First-principles data

Calculations on an O atom (bonded to 1 In and 2 Zn; 2.96 Å from the defect) at an O vacancy holding one H (charge +1; as H on metal; the missing O was bonded to 2 In and 2 Zn; nearest metals Zn at 1.9 Å, In at 2.3 Å, Zn at 2.6 Å, In at 2.7 Å and Zn at 3.1 Å) in amorphous In-Zn mixed oxide with a molar In-to-Zn ratio of 1:2 with DFT (r2SCAN) (remark: such values missed their lab check; a learned potential made the glass) yield a C_Q(¹⁷O) of 3.42 MHz and an EFG asymmetry parameter η of 0.47.